amorphous InGaZnO4, Ga atom (bonded to 4 O; 2.39 Å from the defect) at interstitial H (charge -1; as a hydroxyl; nearest metals Ga at 2.4 Å, Zn at 2.6 Å, In at 2.8 Å, Ga at 3.1 Å and Zn at 3.3 Å) by HSE06 on r2SCAN geometries (remark: such values missed their lab check; a learned potential made the glass; metals trap two of the electrons, and in HSE06 such forms are almost never as stable as charge +1; includes a lasting rearrangement of the glass) => quadrupole coupling C_Q of ⁷¹Ga -25.8 MHz
amorphous oxide with a metal composition of In:Ga:Zn = 2:1:1, Ga atom (neighbours O at 1.83, 1.88 and 1.89 Å; H at 1.71 Å; nearest metal Zn at 2.63 Å; 1.71 Å from the defect) at an O vacancy holding two H (charge +2; as one H on metal and a hydroxyl; the missing O was bonded to 1 In, 1 Ga and 1 Zn; nearest metals Ga at 1.8 Å, Zn at 2.1 Å, In at 2.1 Å, Ga at 3.0 Å and Zn at 3.6 Å) by HSE06 on r2SCAN geometries (remark: such values missed their lab check; a learned potential made the glass; includes a lasting rearrangement of the glass) => quadrupole coupling C_Q of ⁷¹Ga 19.4 MHz, field-gradient asymmetry η 0.65
amorphous oxide with a metal composition of In:Ga:Zn = 1:2:1, Ga atom (bonded to 4 O; 1.95 Å from the defect) at an O vacancy (charge +2; the missing O was bonded to 1 In and 2 Ga; nearest metals Ga at 2.0 Å, In at 2.4 Å, Ga at 2.6 Å, Zn at 2.6 Å and In at 3.2 Å) by LAK on r2SCAN geometries (remark: such values missed their lab check; a learned potential made the glass; includes a lasting rearrangement of the glass; the sign means little, as η is near 1) => quadrupole coupling C_Q of ⁷¹Ga -19.0 MHz
amorphous oxide with a metal composition of In:Ga:Zn = 1:3:6, Ga atom (bonded to 5 O at 1.84 to 2.34 Å), no defects, quench #1 by r2SCAN (remark: such values missed their lab check; a learned potential made the glass; the sign means little, as η is near 1) => quadrupole coupling C_Q of ⁷¹Ga 20.7 MHz, field-gradient asymmetry η 1
non-crystalline Ga2O3, Ga atom (bonded to 5 O; 3.31 Å from the defect) at interstitial H (charge +1; as a hydroxyl; nearest metals Ga at 2.4 Å, Ga at 2.5 Å, Ga at 3.0 Å, Ga at 3.3 Å and Ga at 3.4 Å) by r2SCAN (remark: such values missed their lab check; a learned potential made the glass) => quadrupole coupling C_Q of ⁷¹Ga 17.6 MHz, field-gradient asymmetry η 0.71
amorphous In-Ga-Zn oxide (In:Ga:Zn = 1:4:1), Ga atom (bonded to 4 O; 3.77 Å from the defect) (the higher in coupling of 2 such) at an O vacancy holding one H (charge -1; as H on metal; the missing O was bonded to 1 In and 2 Ga; nearest metals Ga at 1.4 Å, In at 1.9 Å, Ga at 2.1 Å, In at 3.4 Å and Ga at 3.5 Å) by r2SCAN (remark: such values missed their lab check; a learned potential made the glass; metals trap two of the electrons, and in HSE06 such forms are almost never as stable as charge +1) => quadrupole coupling C_Q of ⁷¹Ga 26.0 MHz, field-gradient asymmetry η 0.34
amorphous oxide with a metal composition of In:Ga:Zn = 1:3:2, Ga atom (bonded to 4 O at 1.82 to 1.86 Å) (the highest in coupling of 3 such), no defects, quench #7 by r2SCAN (remark: such values missed their lab check; a learned potential made the glass) => quadrupole coupling C_Q of ⁷¹Ga 11.2 MHz, field-gradient asymmetry η 0.51
amorphous oxide with a metal composition of In:Ga:Zn = 5:1:3, Ga atom (bonded to 4 O; 2.67 Å from the defect) at an O vacancy (charge +2; the missing O was bonded to 1 Ga and 2 Zn; nearest metals Zn at 2.4 Å, Zn at 2.5 Å, Ga at 2.7 Å, In at 2.9 Å and Ga at 3.4 Å) by LAK on r2SCAN geometries (remark: such values missed their lab check; a learned potential made the glass) => quadrupole coupling C_Q of ⁷¹Ga 13.6 MHz
amorphous oxide with a metal composition of In:Ga:Zn = 2:2:1, Ga atom (bonded to 4 O; 3.78 Å from the defect) at interstitial H (charge -1; as H on metal; nearest metals Zn at 1.6 Å, In at 2.3 Å, In at 2.6 Å, Ga at 3.4 Å and In at 3.6 Å) by r2SCAN (remark: such values missed their lab check; a learned potential made the glass; usually not the lowest form at this charge) => quadrupole coupling C_Q of ⁷¹Ga 16.7 MHz, field-gradient asymmetry η 0.40
amorphous ternary oxide containing gallium and zinc in a mole ratio of 5 to 1, Ga atom (bonded to 5 O at 1.84 to 2.14 Å), no defects, quench #1 by r2SCAN (remark: such values missed their lab check; a learned potential made the glass; the sign means little, as η is near 1) => quadrupole coupling C_Q of ⁷¹Ga 14.9 MHz, field-gradient asymmetry η 1